Simulation summary

DD-r2SCAN gives interstitial N in bixbyite In2O3 (Ia-3) (net spin 1 μB at charge +2 and 2 μB at charge +1) a (+2/+1) double donor level above the valence band of 2.38 eV and a (+2/+1) double donor level below the conduction band of 1.14 eV.

DD-r2SCAN predicts that Si_Al–V_N in w-aluminium nitride (spin magnetic moments of 0 and 1 μB in charge states -2 and -3, respectively) (remark: one charge is never the lowest (negative U)) has a ΔQ (-2/-3) of 3.91 amu^½ Å and a maximum ionic displacement between the -2 and -3 charge states of 0.71 Å.